DFT results

1. CaHgO2 (space group P63/mmc, #194): DFT-PBEsol incompressibility 75 GPa
2. ScInAl2N4 (space group C2/m), at 6 GPa: PET-OMat-S (machine-learned potential) directionally averaged lattice thermal conductivity κL at 300 K 14.09 W/mK, average κL at 300 K (isotopically pure) 14.10 W/mK